First-principles data

| compound | symmetry | system | method | result | observed |
|---|---|---|---|---|---|
| alpha-antimony sesquioxide | - | - | HSE06+D3 | formation energy -1.29 eV atom⁻¹ | formation enthalpy -344.3 kcal/mol for Sb4O6 (senarmontite, 298 K) |
| YZr$_3$N$_4$ | Pm$\bar{3}$m | - | r2SCAN meta-GGA | incompressibility 239 GPa | - |
| Mg$_2$ZnS$_3$ | Cmc2$_1$ | temperature: 600, bands: hse06, carriers: holes, doping: 19 | phonons at Γ and the response to a field (r²SCAN+rVV10) | total (electronic + ionic) dielectric constant passed to AMSET 6.9; effective polar optical phonon energy ħω_po 49 meV | - |
| Sc3Sb2Se | Immm | gap: HSE06, wavelength: 365, period: 100, width: 30, height: 150 | Meep, on PBEsol | ER of the wire-grid polarizer (WGP) at 365 nm 27.8 dB; wire-grid transmission for the passed polarisation at 365 nm 65 % | - |